Simulation summary

| formula | symmetry | system | method | relaxation volume (charge 0) [Å³] | slope of the formation energy with tensile biaxial strain in the (001) plane (charge 0, minimum over orientations) [meV/%] | slope of the formation energy with tensile biaxial strain in the (001) plane (charge 0, maximum over orientations) [meV/%] | slope of the formation energy with tensile strain under uniaxial stress along [110] (charge 0, minimum over orientations) [meV/%] | slope of the formation energy with tensile strain under uniaxial stress along [110] (charge 0, maximum over orientations) [meV/%] |
|---|---|---|---|---|---|---|---|---|
| C | Fd-3m | B on C's site next to O on C's site, in its lowest form at each charge | DD-r2SCAN | 3.8 | -214 | -167 | -193 | -19 |